crystal, symmetry, method, formation energy per atom [eV/atom], experiment
Sc2OsCd, Fm-3m, r2SCAN meta-GGA, -0.38, -
La2TeI2, R-3m, rev-vdW-DF2, -1.52, -
rhombohedral CaNiF₆, #148, r2SCAN+U, -2.59, -
InCrSe2, Fd-3m, r2SCAN meta-GGA, -0.60, -
monoclinic VP₂, #12, r2SCAN meta-GGA, -0.66, -
tetragonal CsBF₄, #137, r2SCAN meta-GGA, -3.25, "CsBF4 (Pnma): formation enthalpy = -1887.8 kJ/mol, or -3.261 eV/atom (298 K)"
orthorhombic Au₃Zn, #59, r2SCAN meta-GGA, -0.12, -
hexagonal AcAu₂, #191, r2SCAN meta-GGA, -0.92, -
Pu2PTe, R-3m, GGA-PBE, -1.16, -
MgZrNi, P4/mbm, r2SCAN meta-GGA, -0.23, -
cubic KYbF₃, #221, r2SCAN meta-GGA, -3.53, -
cinnabar (HgS), P3221, r2SCAN+D4, -0.25, "formation enthalpy = -58.2 kJ/mol (298 K, red form)"
monoclinic TlSbSe₂, #11, r2SCAN+rVV10, -0.38, -
orthorhombic BaPtSb, #62, r2SCAN meta-GGA, -0.97, -
Rb3Cu8S6, C2/m, GGA-PBE, -0.49, -
tetragonal ScZrAl₂, #123, r2SCAN meta-GGA, -0.46, -
rhombohedral Ni₁₃O₁₄, #148, r2SCAN+U, -1.15, -
orthorhombic YPt₂Si, #62, r2SCAN meta-GGA, -1.24, -
orthorhombic U₂CuGa₃, #25, r2SCAN meta-GGA, -0.24, -
tetragonal LiBO₂, #122, BEEF-vdW, -2.38, LiBO2 (P21/c): formation enthalpy = -246.7 kcal/mol (298 K)
tetragonal LaRe₄B₄, #86, r2SCAN meta-GGA, -0.36, -
tetragonal ordered Mg₀.₅Zn₀.₅O, #122, HSE06 hybrid DFT, -2.11, -
LiIrB, Fddd, r2SCAN meta-GGA, -0.57, -
monoclinic RbBaTaSe₄, #11, GGA-PBE, -1.34, -
Ti3As2Te2, R-3m, r2SCAN+rVV10, -0.95, -
cubic LiAlSiI₈, #198, r2SCAN meta-GGA, -0.72, -
orthorhombic CaBe₂Se₃, #36, r2SCAN+rVV10, -1.27, -
(H3O)Br·H2O, P-1, r2SCAN+rVV10, -0.92, -
trigonal YGaWO₆, #149, r2SCAN meta-GGA, -2.71, -
orthorhombic NiOsO₄, #65, r2SCAN meta-GGA, -1.17, -
Sr3Mn2O8, Imm2, r2SCAN+U, -2.38, -
trigonal NaVWCl₆, #149, r2SCAN+U, -1.45, -